{"compound": "HfSiO4", "space_group": "I4_1/amd", "system": "complex formed by Hf-site La and Hf-site Y, most stable geometry for each charge state", "method": "HSE", "remark": "the supercell may bias an open shell's anisotropy; not checked against measurements", "Fermi level above EV at which the stable charge state changes between 0 and -1, for a hydrostatic volume change of -1.5% [eV]": 0.490, "Fermi level above EV at which the stable charge state changes between 0 and -1, for a hydrostatic volume change of +1.5% [eV]": 0.514, "Fermi level above EV at which the stable charge state changes between 0 and -1, with -2% biaxial strain in the (001) plane [eV]": 0.581, "ε(0/-1) − E_VBM for the lowest-energy orientation under [100] uniaxial stress at -1% strain [eV]": 0.500, "ε(0/-1) − E_VBM for the lowest-energy orientation under [100] uniaxial stress at +1% strain [eV]": 0.489}
{"compound": "monoclinic ZrO2", "space_group": "P21/c", "system": "F on O's site next to Nb on Zr's site, in its lowest form at each charge", "method": "HSE", "remark": "the supercell may bias an open shell's anisotropy; not checked against measurements", "Fermi level above EV at which the stable charge state changes between +1 and 0, for a hydrostatic volume change of -1.5% [eV]": 4.191, "Fermi level above EV at which the stable charge state changes between +1 and 0, for a hydrostatic volume change of +1.5% [eV]": 4.085, "Fermi level above EV at which the stable charge state changes between +1 and 0, with -2% biaxial strain in the (001) plane [eV]": 4.252, "Fermi level above EV at which the stable charge state changes between +1 and 0, with +2% biaxial strain in the (001) plane [eV]": 4.049, "ε(+1/0) − E_VBM under [100] uniaxial stress at -1% strain [eV]": 4.173, "ε(+1/0) − E_VBM under [100] uniaxial stress at +1% strain [eV]": 4.084}
{"compound": "ordered Hf0.5Zr0.5O2", "space_group": "Pc", "system": "complex formed by Zr-site La and Hf-site Sr, ordered alloy, ground-state structure in each charge state", "method": "HSE", "remark": "the pair may not be bound; its two charges lie on unlike sites or axes; not checked against measurements", "Fermi level above EV at which the stable charge state changes between -1 and -3, for a hydrostatic volume change of -1.5% [eV]": 1.483, "Fermi level above EV at which the stable charge state changes between -1 and -3, for a hydrostatic volume change of +1.5% [eV]": 1.448, "Fermi level above EV at which the stable charge state changes between -1 and -3, with -2% biaxial strain in the (001) plane [eV]": 1.486, "Fermi level above EV at which the stable charge state changes between -1 and -3, with +2% biaxial strain in the (001) plane [eV]": 1.437, "ε(-1/-3) − E_VBM under [100] uniaxial stress at -1% strain [eV]": 1.469, "ε(-1/-3) − E_VBM under [100] uniaxial stress at +1% strain [eV]": 1.459}
{"compound": "β-Si3N4", "system": "complex formed by Si-site Mg and Si-site P, most stable geometry for each charge state", "method": "HSE", "remark": "the supercell may bias an open shell's anisotropy; not checked against measurements", "Fermi level above EV at which the stable charge state changes between 0 and -1, for a hydrostatic volume change of -1.5% [eV]": 0.899, "Fermi level above EV at which the stable charge state changes between 0 and -1, for a hydrostatic volume change of +1.5% [eV]": 0.904, "Fermi level above EV at which the stable charge state changes between 0 and -1, with -2% biaxial strain in the (001) plane [eV]": 0.818, "Fermi level above EV at which the stable charge state changes between 0 and -1, with +2% biaxial strain in the (001) plane [eV]": 1.009, "ε(0/-1) − E_VBM for the lowest-energy orientation under [100] uniaxial stress at -1% strain [eV]": 0.899, "ε(0/-1) − E_VBM for the lowest-energy orientation under [100] uniaxial stress at +1% strain [eV]": 0.921}